{"compound": "delafossite PtCoO₂ (0001)/hexagonal Pr (0001)", "method": "r²SCAN+rVV10", "W_sep [J/m²]": 5.50, "shortest film–substrate distance [angstrom]": 2.57, "work function of PtCoO₂ minus that of Pr [eV]": 1.90}
{"compound": "hexagonal ZnO (101̄0)/orthorhombic FeP₂ (010)", "method": "r²SCAN+rVV10", "W_sep [J/m²]": 1.07, "shortest film–substrate distance [angstrom]": 1.59, "interfacial dipole [eV]": -0.856}